Simulation summary

r²SCAN+rVV10 run on glassy C:H (95 at.% C and 5 at.% H, ρ = 3.186 g/cm³) (remark: a learned potential made the glass; the glass is under strong stress) finished: minimum thermal conductivity at 300 K (Cahill-Pohl model) = 1.8 W/mK, high-temperature limit of the Cahill-Pohl minimum thermal conductivity = 6.2 W/mK, longitudinal sound velocity v_l = 16.1 km/s, transverse sound velocity = 10.3 km/s
r²SCAN+rVV10 run on glassy SbTe (atomic ratio Sb:Te = 45:55) (remark: a learned potential made the glass; its conductivities tend to be high) finished: minimum thermal conductivity at 300 K (Cahill-Pohl model) = 0.23 W/mK, high-temperature limit of the Cahill-Pohl minimum thermal conductivity = 0.23 W/mK, longitudinal sound velocity v_l = 2.20 km/s, transverse sound velocity = 1.17 km/s